First-principles data

rhombohedral Ru7Ta6 [R-3m]; PBEsol; density of states within about 0.4 eV of the Fermi energy 1.126 states/eV per atom; G_VRH 95.66 GPa; Young's modulus (Voigt–Reuss–Hill average) 257.4 GPa; c11 420.8 GPa; c12 226.5 GPa; c13 187.2 GPa
orthorhombic CHfN3Ti3 [Amm2], Zr_{Ti} defect (next to 1 C and 5 N), 8.33% Zr-doped; LDA; density of states within about 0.4 eV of the Fermi energy 0.360 states/eV per atom
monoclinic Al7Fe5La [C2], Pb_{Al} defect (next to 7 Al, 6 Fe and 1 La), sublattice concentration 1/14; r2SCAN; density of states within about 0.4 eV of the Fermi energy 0.501 states/eV per atom; electron spin polarization in an energy window around EF -32.99 %; total spin magnetic moment of the cell 21.28 Bohr magnetons; largest single-site spin moment (m_max) 2.639 Bohr magnetons
orthorhombic pentaniobium trisilicide [Fmmm], Li_{Si} defect (site 2 of 3), sublattice concentration 1/12; r2SCAN; density of states within about 0.4 eV of the Fermi energy 0.350 states/eV per atom
monoclinic C4Ge2Si5Sn [Pm]; vdW-DF-cx; density of states within about 0.4 eV of the Fermi energy 0.166 states/eV per atom
RuCoPbO6 [P312], neutral H interstitial, 27-atom cell; PBEsol; density of states within about 0.4 eV of the Fermi energy 0.511 states/eV per atom; electron spin polarization in an energy window around EF 7.09 %; total spin magnetic moment of the cell 3.729 Bohr magnetons; largest single-site spin moment (m_max) 0.637 Bohr magnetons
orthorhombic copper germanium selenide [Imm2]; HISS; density of states within about 0.4 eV of the Fermi energy 0.017 states/eV per atom
tetragonal Au3Ba2Ga4In [P-4m2]; LDA; density of states within about 0.4 eV of the Fermi energy 0.502 states/eV per atom
tetragonal Ca5SbSn2 [I4/mcm], O_{i} (q = 0) defect, periodic cell with 32 atoms; r2SCAN; density of states within about 0.4 eV of the Fermi energy 0.247 states/eV per atom
SrCu2SnSb2 [P-3m1], neutral Sb vacancy, 24-atom cell; vdW-DF-cx; density of states within about 0.4 eV of the Fermi energy 0.388 states/eV per atom
rhombohedral Al2NiSr [R-3m]; HISS; density of states within about 0.4 eV of the Fermi energy 0.532 states/eV per atom
orthorhombic Nb12Sb3Ta [Pmmm]; r²SCAN+SOC (remark: doubtful: the average over energy may be far from the value at the Fermi level itself, and can even change the other way); density of states within about 0.4 eV of the Fermi energy 0.714 states/eV per atom
monoclinic Cu8Ru3 [C2/m]; HSE06; density of states within about 0.4 eV of the Fermi energy 0.556 states/eV per atom
CsTe2O6 [Fd-3m]; PBEsol; density of states within about 0.4 eV of the Fermi energy 0.068 states/eV per atom
orthorhombic As2FeHf4Zr2 [Amm2]; r²SCAN+rVV10; density of states within about 0.4 eV of the Fermi energy 0.763 states/eV per atom; Zr6FeAs2–Hf6FeAs2 mixing energy (P-62m endmembers as reference) 30.65 meV/atom
Sc2Pt9Zn [P4/mmm], neutral Pt vacancy (site 2 of 4), 24-atom cell; PBEsol; density of states within about 0.4 eV of the Fermi energy 0.647 states/eV per atom
monoclinic B4InSb5 [Cm], V_{Sb} (q = 0) defect (next to 2 B), periodic cell with 30 atoms; HSE06; density of states within about 0.4 eV of the Fermi energy 0.119 states/eV per atom
HfTaSnSe6 [Cm], neutral H interstitial, 27-atom cell; BEEF-vdW; density of states within about 0.4 eV of the Fermi energy 0.236 states/eV per atom
triclinic S2Sb6Se2Te5 [P-1]; HSE06+D3(BJ) (remark: doubtful); density of states within about 0.4 eV of the Fermi energy 0.031 states/eV per atom
A15 Nb3Sn [Pm-3n], Ge substituting for Nb, 1 in 24; PBEsol; density of states within about 0.4 eV of the Fermi energy 0.944 states/eV per atom
tetragonal GaIn12Sn3 [P4/mmm], Ga_{i} (q = 0) defect, periodic cell with 32 atoms; TM; density of states within about 0.4 eV of the Fermi energy 0.503 states/eV per atom
MgCuAs [P3m1]; HSE06 (remark: doubtful: the average over energy may be far from the value at the Fermi level itself, and can even change the other way); density of states within about 0.4 eV of the Fermi energy 0.086 states/eV per atom
MoCrPt14 [P4/mmm]; r²SCAN+rVV10; density of states within about 0.4 eV of the Fermi energy 1.036 states/eV per atom; electron spin polarization in an energy window around EF 14.52 %; largest single-site spin moment (m_max) 3.087 Bohr magnetons
Sc4Zr2Al2SiC [I4/mmm]; WC; density of states within about 0.4 eV of the Fermi energy 0.477 states/eV per atom
Hf3Ti3C2N4 [P4mm], Se substituting for N (site 3 of 4), 1 in 16; HSE06; density of states within about 0.4 eV of the Fermi energy 0.188 states/eV per atom
orthorhombic Au3Cu13 [Amm2]; r²SCAN+D3(BJ); density of states within about 0.4 eV of the Fermi energy 0.277 states/eV per atom
trigonal BCGa2Nb4 [P-31m]; r2SCAN; density of states within about 0.4 eV of the Fermi energy 0.359 states/eV per atom
Pt4NiPd3Au4Ga4 [I4mm]; r2SCAN; density of states within about 0.4 eV of the Fermi energy 0.284 states/eV per atom; PtPdAuGa–PtNiAuGa mixing energy (P4mm endmembers as reference) 10.10 meV/atom
monoclinic Ir3RhSi4 [Pm]; PBEsol; density of states within about 0.4 eV of the Fermi energy 0.357 states/eV per atom
rhombohedral Co2YZn [R3m], Zn_{i} (q = 0) defect, periodic cell with 32 atoms; SOGGA; density of states within about 0.4 eV of the Fermi energy 0.981 states/eV per atom; electron spin polarization in an energy window around EF -32.84 %; total spin magnetic moment of the cell 17.42 Bohr magnetons; largest single-site spin moment (m_max) 1.342 Bohr magnetons
Zr2Co3Si4 [Cmce]; r2SCAN; density of states within about 0.4 eV of the Fermi energy 0.510 states/eV per atom
monoclinic BGa2Mn2Y2 [C2/m]; r²SCAN+rVV10; density of states within about 0.4 eV of the Fermi energy 0.582 states/eV per atom